DFT results

When RuIrTe4 (P21/c) is calculated with r2SCAN+rVV10, the bulk modulus B0 is 126 GPa. When ordered Mg0.5Hg0.25Cd0.25S (I-42m) is calculated with DFT-r2SCAN, the bulk modulus B0 is 59 GPa. We ran r2SCAN+rVV10 on MnSn3O8 (P21/c) and found that its bulk modulus B0 is 214 GPa. When lithium nitride hydride (I41/a) is calculated with DFT-r2SCAN, the bulk modulus B0 is 47 GPa. We ran DFT-r2SCAN on ScMoGa6 (Cmmm) and found that its bulk modulus B0 is 117 GPa. When Ag7Ga8MoTe4S12 (P1) is calculated with DFT-r2SCAN, the bulk modulus B0 is 57 GPa. When Li2PaBr6 (P-31m) is calculated with r2SCAN+rVV10, the bulk modulus B0 is 27 GPa. We ran DFT-r2SCAN on MoMn2FeSn8 (P422) and found that its bulk modulus B0 is 73 GPa. We ran DFT-r2SCAN on NaCa14B5N15 (P4/m) and found that its bulk modulus B0 is 85 GPa. When K3WO5 (P4/nmm) is calculated with r2SCAN+U, the bulk modulus B0 is 31 GPa. We ran DFT-r2SCAN on Zr5H4S2 (I4/mmm) and found that its bulk modulus B0 is 122 GPa. When SrAgSi (P-6m2) is calculated with DFT-PBEsol, the bulk modulus B0 is 50 GPa. We ran DFT-r2SCAN on BaCu2P4 (Fddd) and found that its bulk modulus B0 is 81 GPa. When TaRhPt (Pnma) is calculated with DFT-r2SCAN, the bulk modulus B0 is 255 GPa. When CsSc4GeN3 (Cmcm) is calculated with DFT-r2SCAN, the bulk modulus B0 is 42 GPa. We ran DFT-r2SCAN on Ca4Re7O28 (C2/c) and found that its bulk modulus B0 is 40 GPa.